DFT results

bare non-crystalline HfO2, Hf atom (in Cl3Hf; bonded to 3 Cl, and to 2 O of the surface) of reacted HfCl4 (split into Cl3Hf (on Hf and O) and Cl (on Hf)), adsorption density 0.84 nm⁻²; r2SCAN ΔSCF on r2SCAN+rVV10 geometries (remark: not checked against measurements; one small patch, and a learned potential made the glass; other products may be lower; less sure for a transition metal in a compound); Hf 4f7/2 chemical shift referenced to the hafnium atom bonded to 4 Cl in the free HfCl4 molecule -1.94 eV; Hf 4f7/2 binding-energy shift excluding final-state relaxation, relative to Hf coordinated to 4 Cl in gaseous HfCl4 -0.81 eV; Hf 4f7/2 final-state shift (screening part only) vs. Hf bonded to 4 Cl in HfCl4(g) -1.13 eV